Simulation summary

- NbSi2 [P6_222, No. 180], Cu in solid solution, chemical potentials bounded by the elemental phases or spontaneous vacancy formation, competing compounds not considered: PBEsol on r2SCAN geometries (remark: the same calculation in r2SCAN missed its lab check) equilibrium E_a for Si-vacancy-assisted diffusion from the ground-state site, Nb-rich 2.70 eV, equilibrium activation energy for diffusion by the Si vacancy mechanism, relative to its most stable site (Si-rich limit) 3.69 eV
- MoSi2 [I4/mmm, No. 139], Ca in solid solution, chemical potentials bounded by the elemental phases or spontaneous vacancy formation, competing compounds not considered: PBEsol on r2SCAN geometries (remark: the same calculation in r2SCAN missed its lab check; may not be converged with the cell's size; this route is in doubt) equilibrium E_a for Si-vacancy-assisted diffusion from the ground-state site, Mo-rich 2.01 eV, equilibrium activation energy for diffusion by the Si vacancy mechanism, relative to its most stable site (Si-rich limit) 3.99 eV
- ZrSi2 [Cmcm, No. 63], Rh in solid solution, chemical potentials bounded by the elemental phases or spontaneous vacancy formation, competing compounds not considered: RPBE on r2SCAN geometries (remark: the same calculation in r2SCAN missed its lab check) equilibrium E_a for Si-vacancy-assisted diffusion from the ground-state site, Zr-rich 1.55 eV, equilibrium activation energy for diffusion by the Si vacancy mechanism, relative to its most stable site (Si-rich limit) 3.09 eV
- RuSi [Pm-3m, No. 221], Y in solid solution, chemical potentials bounded by the elemental phases or spontaneous vacancy formation, competing compounds not considered: r2SCAN (remark: this method missed its lab check) equilibrium E_a for Si-vacancy-assisted diffusion from the ground-state site, Ru-rich 2.66 eV, equilibrium activation energy for diffusion by the Si vacancy mechanism, relative to its most stable site (Si-rich limit) 2.93 eV
- TiSi2 [Cmcm], dissolved Au, rich limits set by the pure elements or spontaneous vacancies, ignoring other compounds: RPBE on r2SCAN geometries (remark: the same calculation in r2SCAN missed its lab check) equilibrium E_a for Si-vacancy-assisted diffusion from the ground-state site, Ti-rich 1.08 eV, equilibrium activation energy for diffusion by the Si vacancy mechanism, relative to its most stable site (Si-rich limit) 1.77 eV
- WSi2 [I4/mmm], dissolved Be, rich limits set by the pure elements or spontaneous vacancies, ignoring other compounds: optB86b-vdW on r2SCAN geometries (remark: the same calculation in r2SCAN missed its lab check; may not be converged with the cell's size; this route is in doubt) equilibrium E_a for Si-vacancy-assisted diffusion from the ground-state site, W-rich 2.47 eV, equilibrium activation energy for diffusion by the Si vacancy mechanism, relative to its most stable site (Si-rich limit) 2.93 eV